DFT results

CdZn₃O₄ (space group R3m), at 3 GPa by DFT-HSE06 (remark: without LO-TO splitting) -> top zone-centre optical mode 601 cm⁻¹